Simulation summary

## LiF$_{2}$H (R$\bar{3}$m, No. 166), biaxial ε$_{∥}$ = -2%, (0001) plane
PET-OMat-S (machine-learned potential) results
energy relative to the unstrained structure: 2.017 meV per atom
average in-plane stress (σ$_{xx}$ + σ$_{yy}$)/2 (tensile > 0): -1.934 GPa

## ZnPbCl$_{6}$ (R$\bar{3}$, No. 148)
WC results
calculated energy band gap: 0.78 eV

## B20 CoSi, biaxial ε$_{∥}$ = +1%, (001) plane
MS2 results
energy relative to the unstrained structure: 2.807 meV per atom
average in-plane stress (σ$_{xx}$ + σ$_{yy}$)/2 (tensile > 0): 4.384 GPa

## CuZr (Pm$\bar{3}$m, No. 221), biaxial ε$_{∥}$ = -2%, (111) plane
DFT-PBEsol results
remark: doubtful: the average over energy may be far from the value at the Fermi level itself, and can even change the other way
electronic density of states near the Fermi level (within about 0.2 eV): 1.343 states/eV per atom

## Fe$_{2}$CoAu (P4/mmm, No. 123), biaxial ε$_{∥}$ = -4.5%, (110) plane
DFT-PBEsol results
magnetic moment: 1.76 Bohr magnetons per atom

## ordered Si$_{0.5}$Ge$_{0.5}$ (R$\bar{3}$m, No. 166), biaxial ε$_{∥}$ = -2%, (0001) plane
revPBE results
calculated minimum direct band gap: 0.578 eV

## hexagonal close-packed Ti, +1.5% uniaxial deformation along [1$\bar{1}$00], cell otherwise fixed
GFN1-xTB (tight binding) results
lowest Γ-point phonon frequency excluding acoustic modes (imaginary reported as negative): 151.1 cm^-1

## FeCo$_{7}$ (Cmm2, No. 35), +2% axial strain in the [010] direction
EAM (force field) results
energy relative to the unstrained structure: 3.816 meV per atom
longitudinal stress in uniaxial tension (+) or compression (−): 5.510 GPa

## Cd3GaN (Pm-3m)
PET-OMat-S (machine-learned potential) results
remark: without LO-TO splitting
highest phonon wavenumber at q = 0 (without LO–TO splitting): 325 cm^-1

## CuSiSb$_{2}$ (P4/mmm, No. 123)
DFT-PBEsol results
E$_{form}$: 0.38 eV/atom

## HfSi (Cmmm, No. 65), Cmmm symmetry prior to relaxation
DFT-PBE results
unit-cell parameter a: 3.890 Å
length of lattice vector b: 4.763 Å
lattice parameter c: 3.811 Å
density ρ: 9.716 g/cc
mean NN distance: 2.723 Å
shortest interatomic distance involving Hf: 2.723 Å
lab value: HfSi (FeB type, Pnma): density = 10.27 g/cm³

## InAgO (Cmme), at 15 GPa
DFT-PBEsol results
electronic density of states near the Fermi level (within about 0.4 eV): 0.153 states/eV per atom

## HfTi$_{2}$ZrO$_{8}$ (Pmm2, No. 25), shear strain of +1.8% between the [010] and [001] directions
DFT-PBEsol results
harmonic mean of the directional hole effective masses: 1.838 m_e
energy relative to the unstrained structure: 0.345 meV per atom
shear stress: 0.505 GPa

## Ti3AlN4 (Pm-3m)
DFT-PBEsol results
remark: doubtful: it includes the strain energy of another functional's geometry
E$_{form}$: -1.92 eV/atom

## Nb$_{7}$Co$_{6}$ mu phase, -0.5% axial strain in the [0001] direction
DFT-PBEsol results
unit-cell parameter a: 4.920 Å
lattice parameter c: 25.61 Å
density ρ: 9.315 g/cc
mean NN distance: 2.509 Å
shortest Nb–X distance (X in the first shell): 2.481 Å
maximum distance from Nb to its first-shell neighbors: 3.121 Å

## In2AlP3 (I-4m2)
DFT-r2SCAN results
C33: 108.6 GPa
C44: 51.48 GPa
isotropic Poisson ratio (VRH): 0.278
calculated Vickers hardness (empirical relation): 5.955 GPa
aggregate compressional wave velocity V$_{P}$: 5.615 km/s
isotropic aggregate V$_{S}$: 3.116 km/s